Calculated properties

Formula & Case & Functional & Remark & Result \\
\hline
clean Si(001)-2×1, strained by +1.5% in its plane & reaction GeH4(g) → GeH3* + H* (dissociative adsorption) at the two atoms of one dimer (bare Si and bare Si), 2.44 nm² cell & transition-state theory on RPBE//r2SCAN+rVV10 & r2SCAN+rVV10 missed its lab check on barriers & log10 of the number of barrier crossings per second per free site from the gas at 1 Torr, 400 °C 0.5; log10 of the number of barrier crossings per second per free site from the gas at 1 Torr, 600 °C 1.1; log10 of the number of barrier crossings per second per free site from the gas at 1 Torr, 800 °C 1.5; log10 of the number of barrier crossings per second per free site from the gas at 1 Torr, 1000 °C 1.8 \\
otherwise H-terminated Si(001)-(2×1) & reaction GeCl4(g) → GeCl3* + Cl* (dissociative adsorption) at the two atoms of one dimer (bare Ge and bare Ge), surface cell area 2.36 nm² & transition-state theory on HSE06-D3(BJ)//r2SCAN+rVV10 with a ωB97M-V cluster correction & r2SCAN+rVV10 missed its lab check on barriers & log10 of the number of barrier crossings per second per free site from the gas at 1 Torr, 400 °C 3.0; log10 of the number of barrier crossings per second per free site from the gas at 1 Torr, 600 °C 2.8; log10 of the number of barrier crossings per second per free site from the gas at 1 Torr, 800 °C 2.6; log10 of the number of barrier crossings per second per free site from the gas at 1 Torr, 1000 °C 2.6; base-10 logarithm of the rate constant (s⁻¹) at 400 °C, with the adsorbed state as the initial state 10.1; base-10 logarithm of the rate constant (s⁻¹) at 600 °C, with the adsorbed state as the initial state 10.6 \\
α-cristobalite SiO2(101) with 4.9 F per nm² & etch step F2(g) → 2 F (near the surface, with no covalent bond to it), with none of the surface's bonds parted, where F isn't free, but shares its unpaired electron with O, 2.0 Å away (the first reaction of F2 near the Si-O back bond of (*O)SiF3; once the site has reacted with 2 HF), 1.63 nm² cell & transition-state theory on rev-vdW-DF2//r2SCAN+rVV10 & r2SCAN+rVV10 missed its lab check on barriers; a spin crossing wasn't calculated; another bond may react more easily; its electronic state is in doubt & common logarithm of the reaction frequency per free site in s⁻¹ at 25 °C, gas supplied at 1 Torr -14.2; common logarithm of the reaction frequency per free site in s⁻¹ at 250 °C, gas supplied at 1 Torr -6.8; common logarithm of the reaction frequency per free site in s⁻¹ at 600 °C, gas supplied at 1 Torr -2.7 \\
(0001) surface of β-Si$_3$N$_4$ with 6.0 NH$_2$ nm⁻² and 6.0 NH nm⁻² & etch step (*N)2(*NH)Si(NH2) + H2O(g) → (*N)(*NH)Si(NH2)(OH) + *NH (H2O breaking the Si-N back bond (to *N)), surface unit cell of 1.50 nm² & transition-state theory on rev-vdW-DF2//r2SCAN+rVV10 & r2SCAN+rVV10 missed its lab check on barriers; the saddle may be that of another motion & common logarithm of the reaction frequency per free site in s⁻¹ at 25 °C, gas supplied at 1 Torr -28.9; common logarithm of the reaction frequency per free site in s⁻¹ at 250 °C, gas supplied at 1 Torr -16.1; common logarithm of the reaction frequency per free site in s⁻¹ at 600 °C, gas supplied at 1 Torr -9.1; base-10 logarithm of the forward rate constant in s⁻¹ at 25 °C, with the adsorbed state as the initial state -24.9; base-10 logarithm of the forward rate constant in s⁻¹ at 250 °C, with the adsorbed state as the initial state -9.4; base-10 logarithm of the forward rate constant in s⁻¹ at 600 °C, with the adsorbed state as the initial state -1.2 \\
H/Ge(110) at a coverage of one H on every top-layer Ge atom & etch step (*Ge)(*GeH)GeF2 + HF(g) → (*Ge)GeF3 + *GeH2 (HF breaking the Ge-Ge chain bond; once the site has reacted with 1 HF), 1.36 nm² supercell & transition-state theory on HSE06-D3(BJ)//r2SCAN+rVV10 & r2SCAN+rVV10 missed its lab check on barriers & decadic logarithm of the barrier-crossing frequency per vacant site in s⁻¹ from the gas at 1 Torr and 25 °C -20.1; decadic logarithm of the barrier-crossing frequency per vacant site in s⁻¹ from the gas at 1 Torr and 250 °C -10.4; decadic logarithm of the barrier-crossing frequency per vacant site in s⁻¹ from the gas at 1 Torr and 600 °C -5.1; log10 of the forward rate constant (s⁻¹) at 25 °C, starting from the adsorbed reactant -15.3; log10 of the forward rate constant (s⁻¹) at 250 °C, starting from the adsorbed reactant -3.6; log10 of the forward rate constant (s⁻¹) at 600 °C, starting from the adsorbed reactant 2.6 \\
clean Si(001)-(2×1) with one top-layer As neighbour that is not bonded to the reaction site, at the nearest like site & reaction SiH4(g) → SiH3* + H* (dissociative adsorption) at the two atoms of one dimer (bare Si and bare Si), surface cell area 2.36 nm² & transition-state theory on HSE06-D3(BJ)//r2SCAN+rVV10 & r2SCAN+rVV10 missed its lab check on barriers & log10 of the number of barrier crossings per second per free site from the gas at 1 Torr, 400 °C 4.0; log10 of the number of barrier crossings per second per free site from the gas at 1 Torr, 600 °C 3.8; log10 of the number of barrier crossings per second per free site from the gas at 1 Torr, 800 °C 3.7; log10 of the number of barrier crossings per second per free site from the gas at 1 Torr, 1000 °C 3.7; base-10 logarithm of the rate constant (s⁻¹) at 400 °C, with the adsorbed state as the initial state 9.6; base-10 logarithm of the rate constant (s⁻¹) at 600 °C, with the adsorbed state as the initial state 10.2 \\
clean GaAs(001)-β2(2×4) & reaction Al(CH3)3(g) → Al(CH3)2* + CH3* (dissociative adsorption) at the two atoms of one dimer (bare As and bare As), the dimer is a top one, 2.55 nm² cell & transition-state theory on RPBE//r2SCAN+rVV10 & r2SCAN+rVV10 missed its lab check on barriers; a higher saddle may lie on the way & log10 of the number of barrier crossings per second per free site from the gas at 1 Torr, 400 °C -11.6; log10 of the number of barrier crossings per second per free site from the gas at 1 Torr, 550 °C -9.3; log10 of the number of barrier crossings per second per free site from the gas at 1 Torr, 700 °C -7.7 \\
H-covered 4H-SiC(0001) & reaction SiHCl(g) + H* → SiH2Cl* (insertion in a surface bond) at a surface Si atom, 0.98 nm² cell & transition-state theory on rev-vdW-DF2//r2SCAN+rVV10 & not checked against measurements & log10 of the number of barrier crossings per second per free site from the gas at 1 Torr, 1100 °C 2.1; log10 of the number of barrier crossings per second per free site from the gas at 1 Torr, 1350 °C 2.1; log10 of the number of barrier crossings per second per free site from the gas at 1 Torr, 1600 °C 2.1; base-10 logarithm of the rate constant (s⁻¹) at 1100 °C, with the adsorbed state as the initial state 11.0 \\
otherwise hydrogen-covered GaN(0001) surface & reaction In(CH3)3(g) + NH2* → NH(In(CH3)2)* + CH4(g) (exchange with a surface group; the two bonds swap partners) at a surface Ga atom, H coverage of 3/4 monolayer, adjacent Ga-H group, surface supercell of 1.05 nm² & transition-state theory on r2SCAN+rVV10 & not checked against measurements; a higher saddle may lie on the way; the saddle covers only a later part of the step; the surface rearranged as it relaxed & log10 of the number of barrier crossings per second per free site from the gas at 1 Torr, 900 °C 4.2; log10 of the number of barrier crossings per second per free site from the gas at 1 Torr, 1100 °C 3.6; log10 of the rate constant in s⁻¹ from an intermediate at 700 °C 4.6; log10 of the rate constant in s⁻¹ from an intermediate at 900 °C 6.0; log10 of the rate constant in s⁻¹ from an intermediate at 1100 °C 7.1 \\
bare α-MoO3(010) & ligand transfer O* + SO2Cl2 → O-SO2Cl* + Cl*, which hands Cl to a top Mo atom (originally bonded to 6 O), 1.29 nm² cell & transition-state theory on HSE06-D3(BJ)//r2SCAN+rVV10 & not checked against measurements; a lower path may exist; the slab may be too thin & common logarithm of the reaction frequency per free site in s⁻¹ at 150 °C, gas supplied at 1 Torr -28.7; common logarithm of the reaction frequency per free site in s⁻¹ at 250 °C, gas supplied at 1 Torr -23.1; common logarithm of the reaction frequency per free site in s⁻¹ at 350 °C, gas supplied at 1 Torr -19.2; base-10 logarithm of the forward rate constant in s⁻¹ at 150 °C, with the adsorbed state as the initial state -21.3; base-10 logarithm of the forward rate constant in s⁻¹ at 250 °C, with the adsorbed state as the initial state -14.9; base-10 logarithm of the forward rate constant in s⁻¹ at 350 °C, with the adsorbed state as the initial state -10.6 \\